Simulation summary

V3Sb on Ge(110) by r²SCAN with HSE06 band edges (remark: this method failed its lab check) → electron Schottky barrier 0.62 eV, hole Schottky barrier 0.03 eV